We ran r2SCAN+U on LiCr$_{2}$TiO$_{6}$ in P1, no. 1 and found that its theoretical VBM–CBM gap is 0.5 eV.
When CsK$_{2}$Na$_{3}$Cl$_{6}$ in C2/m, no. 12 is calculated with HSE, the theoretical VBM–CBM gap is 6.2 eV.